- InP, H-B pair (H_{i}–B_{In}), charge 0, spin 1/2, about C3v symmetry, nucleus: In with 4 P at 2.55 to 2.56 Å, 6.29 Å from the atom with the most spin, mean of 3 alike: PBEsol on HSE06 geometries (remark: this charge is never the stable one) N↑ − N↓ in the atom's Voronoi cell 0.007 electrons
- baddeleyite-type HfO2, W-Mg pair (W_{Hf}–Mg_{Hf}), charge 0, atom: Mg with 7 O at 2.04 to 2.38 Å, part of the defect: HSE06 ΔSCF on r2SCAN geometries (remark: such values missed their lab check, which had only other elements; the frozen core may make Mg's shifts 10 to 20% too large) ΔEB(Mg 2p) relative to Mg_Hf (q = -2) 0.65 eV